First-principles data

| crystal | space group | system | theory | net magnetic moment μ [μ_B/atom] |
|---|---|---|---|---|
| Fe2PtPdNi4 | Pmmm | +2% biaxial strain in the (001) plane | WC | 1.18 |